{"formula": "the reaction N2H4* → NH2NH* + H* on Mo(110) precovered with 10.7 O per nm²", "case": "1.12 nm² cell", "xc": "harmonic transition-state theory on rev-vdW-DF2", "remark": "this method missed its lab check on clean surfaces' barriers; the layer has a lower arrangement that the search missed; the barrier may be too high, as the path starts above the reactants' lowest state; any barrier to entering the layer is left out", "log10 of the reaction probability per collision from the gas (300 °C, if the layer doesn't block it)": 0.0}